Simulation summary

| crystal | system | method | r(Ge–Si_leaving) [Å] | absolute value of the imaginary frequency [cm^-1] |
|---|---|---|---|---|
| first transition state in the aqueous oxidation of the Ge-Si bond of GeH2(SiH3)-SiH3 (a cluster model of SiGe) by H2O2 | 6 further explicit waters, etchant at 1 mol/L, multistep oxidation; at this point: Si-O forms | B3LYP-D4/C-PCM | 2.393 | 52 |